Compound	Symmetry	Theory	Remark	Result	measured
wurtzite-stannite CdCu<sub>2</sub>GeS<sub>4</sub>	Pmn2<sub>1</sub>, #31	r2SCAN+rVV10	-	density ρ 4.68 g/cm³; decomposition energy ΔE<sub>d</sub> (compound minus competing phases) -4 meV per atom; cohesive energy 3.75 eV/atom	density 4.6 g/cm³ (orthorhombic, from X-ray cell)
SrMg<sub>2</sub>Bi<sub>2</sub> (0001) [P-3m1] contacted by Co (100) [Fm-3m], coincidence cell 3	-	r2SCAN+rVV10 with HSE06 band edges	this method failed a lab check: a barrier's change between two metals on one substrate	n-type SBH 0.274 eV	-
film of InBr (010) [Cmcm] on BaO (100) [Fm-3m]	-	r2SCAN+rVV10	-	W<sub>sep</sub> 0.464 J/m2; shortest interfacial contact distance 2.26 Å; interface dipole Δ 1.42 eV	-
chalcopyrite SnMgAs<sub>2</sub>	-	r²SCAN	-	density ρ 4.40 g/cm³; decomposition energy ΔE<sub>d</sub> (compound minus competing phases) -40 meV per atom; cohesive energy 3.09 eV/atom	-